| compound | symmetry | theory | result |
|---|---|---|---|
| CuAu3Al2 | C2/m | r²SCAN | average atomic basin volume of copper from Bader analysis 12.4 Å³; average atomic basin volume of gold from Bader analysis 23.2 Å³; average atomic basin volume of aluminum from Bader analysis 6.7 Å³ |
| tetragonal RbCeCu2F8 | I422 | r²SCAN+U | average atomic basin volume of rubidium from Bader analysis 23.5 Å³; average atomic basin volume of cerium from Bader analysis 16.4 Å³; average atomic basin volume of copper from Bader analysis 11.8 Å³; average atomic basin volume of fluorine from Bader analysis 14.7 Å³ |
| trigonal RbYCu2Sb2 | P-3m1 | r²SCAN+rVV10 | average atomic basin volume of rubidium from Bader analysis 29.6 Å³; average atomic basin volume of yttrium from Bader analysis 15.8 Å³; average atomic basin volume of copper from Bader analysis 19.2 Å³; average atomic basin volume of antimony from Bader analysis 36.6 Å³ |
| rhombohedral Gd2H4Te | R-3m | r²SCAN | average atomic basin volume of gadolinium from Bader analysis 16.5 Å³; average atomic basin volume of hydrogen from Bader analysis 8.4 Å³; average atomic basin volume of tellurium from Bader analysis 33.5 Å³ |
| MgIrPtGa | F-43m | r²SCAN | average atomic basin volume of magnesium from Bader analysis 4.7 Å³; average atomic basin volume of iridium from Bader analysis 21.3 Å³; average atomic basin volume of platinum from Bader analysis 20.9 Å³; average atomic basin volume of gallium from Bader analysis 10.8 Å³ |
| orthorhombic KCaAl2F9 | C222_1 | r²SCAN | average atomic basin volume of potassium from Bader analysis 19.0 Å³; average atomic basin volume of calcium from Bader analysis 11.9 Å³; average atomic basin volume of aluminum from Bader analysis 3.0 Å³; average atomic basin volume of fluorine from Bader analysis 14.2 Å³ |
| tetragonal Cs2AuHgCl | P4/nmm | r²SCAN+rVV10 | average atomic basin volume of cesium from Bader analysis 39.7 Å³; average atomic basin volume of gold from Bader analysis 37.0 Å³; average atomic basin volume of mercury from Bader analysis 26.9 Å³; average atomic basin volume of chlorine from Bader analysis 39.4 Å³ |
| monoclinic CuCrZrS4 | Cm | r²SCAN | average atomic basin volume of copper from Bader analysis 14.2 Å³; average atomic basin volume of chromium from Bader analysis 9.8 Å³; average atomic basin volume of zirconium from Bader analysis 12.3 Å³; average atomic basin volume of sulfur from Bader analysis 25.5 Å³ |